First-principles data

Within r2SCAN+SOC, magnesium oxide (P6<sub>3</sub>mc, hexagonal) is found to have a calculated band gap of 4.32 eV. Measurements on MgO (rock-salt, Fm-3m) find a band gap of 7.8 eV (approximate).
Within LDA (VWN), CaTlSeBr (R3m) is found to have a mean electron mass of 1.21 m_e.
Within MACE-MPA-0 (machine-learned potential), Ga<sub>2</sub>InAlS<sub>4</sub>Se<sub>2</sub> (P1, triclinic) (under uniaxial strain of +0.8% in the [010] direction) is found to have an energy relative to the unstrained cell of 0.197 meV/atom and a uniaxial stress, positive in tension of 0.313 GPa.
Within optB88-vdW, Au2AgPdIn2 (P-4m2, no. 115) (remark: doubtful: it includes the strain energy of another functional's geometry) is found to have an energy of formation of -0.11 eV/atom.
Within HSE06 hybrid DFT, Ga4PAs2Sb (Pmm2) is found to have a calculated smallest direct gap of 1.043 eV.
Within r2SCAN meta-GGA, Mg5Li (P-62m) (on the lattice of Mg5Zn) is found to have a resistivity from phonons at 300 K (in the basal plane) of 5.803 μΩ cm, a resistivity from phonons at 300 K (along c) of 4.853 μΩ cm, an electron-phonon coupling constant λ of 0.202 and an electrons' mean free path at 300 K of 26.32 nm.
Be<sub>2</sub>TeO (Cm, monoclinic) was studied in DFT-LDA (remark: doubtful), where its mean electron mass equals 0.91 m_e.
Within r2SCAN+D3(BJ), ordered HfS<sub>1.75</sub>Te<sub>0.25</sub> (Pm, monoclinic) is found to have a volume of 23.7 Å³/atom.
Mg8Cu2AlZn (P422) (+1% uniaxial strain along [001], other dimensions held) was studied in SevenNet-l3i5 (machine-learned potential) (remark: without LO-TO splitting), where its top optical phonon equals 275 cm-1.
the lithium gallium vanadium oxide Li<sub>2</sub>GaVO<sub>4</sub> (I-4, tetragonal) was studied in HSEsol, where its bulk modulus equals 95 GPa.
Cu<sub>2</sub>AgAsS<sub>4</sub> (Pmn2<sub>1</sub>, orthorhombic) was studied in DFT (PBEsol), where its energy of formation equals -0.20 eV/atom.
In<sub>2</sub>Al<sub>2</sub>PBi<sub>3</sub> (P3m1, trigonal) was studied in DFT (PBEsol), where its bulk modulus equals 44 GPa.
V5Sn (Cmmm) was studied in DFT-LDA, where its density of states within about 0.2 eV of the Fermi level equals 0.959 states/eV per atom.
Within r2SCAN meta-GGA, intermetallic Pt<sub>3</sub>Rh (Pm-3m, cubic) is found to have a lattice constant a of 3.906 Å, a density of 19.18 g/cm³, a mean distance to the nearest neighbour of 2.762 Å, a shortest distance from Pt to its first shell of neighbours of 2.762 Å and a longest distance from Pt to its first shell of neighbours of 2.762 Å.
CaCuP (P63/mmc) was studied in DFT (PBEsol) (remark: without LO-TO splitting), where its top optical phonon equals 311 cm-1.
Within HSE06 hybrid DFT, Ga3P2As (Pmm2) is found to have a calculated smallest direct gap of 2.168 eV.
Zn<sub>4</sub>MgS<sub>3</sub>Te<sub>2</sub> (Imm2, orthorhombic) (under uniaxial strain of +1% in the [100] direction) was studied in r2SCAN meta-GGA, where its static permittivity equals 9.3.
Within rev-vdW-DF2, Sn<sub>3</sub>Ge<sub>3</sub>Se<sub>2</sub>Te<sub>4</sub> (Cm, monoclinic) (remark: doubtful: the gap is so narrow that the bands may be inverted) is found to have a hole mass (harmonic mean over directions) of 0.181 m_e.
intermetallic Ag<sub>2</sub>Au (Cmcm, orthorhombic) (with the lattice vectors of Ag<sub>2</sub>In) was studied in r2SCAN meta-GGA, where its phonon-limited resistivity at 300 K equals 5.6 μΩ cm.
Within DFT (PBEsol), 27R-SiC (R3m) (-1% uniaxial strain along [0001]) is found to have a static permittivity of 10.6. In the lab, unstrained SiC (6H, P63mc) shows a static permittivity of 9.7.
Mg2Cd2HgSeTe4 (Cm) was studied in r2SCAN meta-GGA, where its mean electron mass equals 0.13 m_e.
the cesium tin oxide Cs<sub>2</sub>Sn<sub>2</sub>O<sub>3</sub> (R-3m, rhombohedral) was studied in r2SCAN meta-GGA, where its hole mass (harmonic mean over directions) equals 0.266 m_e.
the titanium tin platinum sulfide TiSnPtS<sub>6</sub> (R3, rhombohedral) was studied in rev-vdW-DF2, where its calculated band gap equals 0.46 eV.
Within mBEEF, intermetallic TiZnIn<sub>2</sub> (P4/mmm, tetragonal) is found to have a density of states within about 0.2 eV of the Fermi level of 0.318 states/eV per atom and a mean Fermi velocity of 6.294 10⁵ m/s.